Simulation summary

1. AuRb2CsF4 (Imm2): DFT-PBEsol (remark: without LO-TO splitting) highest phonon wavenumber at q = 0 (without LO–TO splitting) 325 cm-1
2. AgH4MoNO4 (I-4): rVV10 (remark: without LO-TO splitting) highest phonon wavenumber at q = 0 (without LO–TO splitting) 3196 cm-1
3. PdSi2 (I4/mcm), fixed CoSi2 cell: HSEsol (remark: without LO-TO splitting) highest phonon wavenumber at q = 0 (without LO–TO splitting) 568 cm-1
4. GeSi2 (Imma), [010] axis strained uniaxially by +1%: DFT-PBEsol (remark: without LO-TO splitting) highest phonon wavenumber at q = 0 (without LO–TO splitting) 491 cm-1
5. SnPtSe4 (Imma): DFT-PBEsol (remark: without LO-TO splitting) highest phonon wavenumber at q = 0 (without LO–TO splitting) 230 cm-1
6. MoTiSe4 (P-6m2): rVV10 (remark: without LO-TO splitting) highest phonon wavenumber at q = 0 (without LO–TO splitting) 312 cm-1
7. C15 Co2Nb, uniaxial [111] strain of +3%, laterally clamped: DFT (r2SCAN) (remark: without LO-TO splitting) highest phonon wavenumber at q = 0 (without LO–TO splitting) 339 cm-1
8. NiCuNbMg (F-43m): DFT-PBEsol (remark: without LO-TO splitting) highest phonon wavenumber at q = 0 (without LO–TO splitting) 314 cm-1
9. Ga5InSe5S (Cm), pressurized to 4 GPa: rVV10 (remark: without LO-TO splitting) highest phonon wavenumber at q = 0 (without LO–TO splitting) 323 cm-1
10. Ga3AgLa2 (P3m1): PET-OMAD-S (machine-learned potential) (remark: without LO-TO splitting) highest phonon wavenumber at q = 0 (without LO–TO splitting) 174 cm-1
11. Zn2HgCdSe4 (P-42m): vdW-DF-cx (remark: without LO-TO splitting) highest phonon wavenumber at q = 0 (without LO–TO splitting) 207 cm-1
12. Au3AsSe4 (P-43m): DFT-PBEsol (remark: without LO-TO splitting) highest phonon wavenumber at q = 0 (without LO–TO splitting) 186 cm-1